{"formula": "ZrGeTe4", "sg": "No. 36", "xc": "r²SCAN+rVV10", "ρ [g/cm3]": 6.23, "formation energy ΔE_cp relative to the most competing phases [meV/atom]": -25, "cohesive energy E_c [eV/atom]": 3.94}
{"formula": "Zn3GaO4", "sg": "No. 121", "xc": "r2SCAN", "net spin moment [μB per atom]": 0.00}
{"formula": "Ca5LaGeSbN2", "sg": "No. 47", "xc": "r2SCAN", "net spin moment [μB per atom]": 0.00}
{"formula": "CsV3O8", "sg": "P21/m", "xc": "r2SCAN", "mean atomic volume [Å³/atom]": 14.7}
{"formula": "TiNbB4", "sg": "No. 191", "case": "(10-13)-oriented surface", "xc": "r²SCAN+rVV10", "surface energy σ [J/m^2]": 3.29}
{"formula": "neodymium gallium borate (NdGa3(BO3)4)", "sg": "No. 155", "xc": "HSE06 with spin-orbit coupling where it matters, over all directions", "remark": "without spin-orbit coupling", "CBM effective mass [mₑ]": 0.61}
{"formula": "yttrium disilicate (Y2Si2O7)", "sg": "No. 227", "xc": "HSE06", "computed VBM–CBM gap [eV]": 6.71}
{"formula": "ZrTe5", "sg": "Cmcm", "xc": "r²SCAN+D4", "energy of exfoliation [meV/Å^2]": 13.4, "non-dispersion part of the exfoliation energy [meV/Å^2]": 3.97}
{"formula": "Ti5Rh", "sg": "P4/mmm", "xc": "r2SCAN", "computed VBM–CBM gap [eV]": 0.00}
{"formula": "Mg8Hg3PdS12", "sg": "No. 1", "case": "(001)-oriented surface, another cut of the same face", "xc": "r2SCAN", "surface energy σ [J/m^2]": 0.48}
{"formula": "ThZnAsN", "sg": "No. 129", "case": "treated as non-magnetic", "xc": "r2SCAN", "mean atomic volume [Å³/atom]": 18.9}
{"formula": "NaLuTi2O6", "sg": "No. 26", "xc": "r2SCAN", "mean atomic volume [Å³/atom]": 10.9}
{"formula": "BaLa2O4", "sg": "No. 227", "xc": "r²SCAN+rVV10", "mean atomic volume [Å³/atom]": 20.4}
{"formula": "Mg2HfO4", "sg": "No. 12", "xc": "r²SCAN+U, scaled to measurement", "r2SCAN+U-derived photon energy of Mn(II) emission [eV]": 1.73}
{"formula": "GdTh5", "sg": "Cmmm", "xc": "r2SCAN", "shear modulus [GPa]": 35, "elastic modulus [GPa]": 85}
{"formula": "Mg4VN4", "sg": "No. 2", "xc": "r²SCAN+rVV10", "mean atomic volume [Å³/atom]": 11.4}